Q: What does HSE06 on r2SCAN geometries give for a Zn atom (bonded to 4 O; 2.67 Å from the defect) at interstitial H (charge -1; as a hydroxyl; nearest metals Zn at 2.4 Å, Ga at 2.5 Å, In at 2.6 Å, Zn at 2.7 Å and Zn at 2.7 Å) in amorphous In-Ga-Zn-O (In:Ga:Zn = 1:4:1) (remark: such values missed their lab check; a learned potential made the glass; it may ionize in a larger cell; metals trap two of the electrons, and in HSE06 such forms are almost never as stable as charge +1)?
A: The ⁶⁷Zn NMR quadrupolar coupling parameter C_Q is 31.5 MHz.

Q: What does r2SCAN+rVV10 give for the reaction O-H* + GaCl3 → O-GaCl2* + HCl (first ligand exchange) on low-cristobalite SiO2(101) carrying 4.9 single (Q³) SiOH groups per 100 Å² (1.63 nm² supercell) (remark: this method missed its lab check on barriers)?
A: The energy barrier relative to the adsorbed reactants is 0.77 eV, the relative energy of the TS (separated reactants = 0) is -0.54 eV and the reverse barrier height measured from the adsorbed product state is 0.39 eV.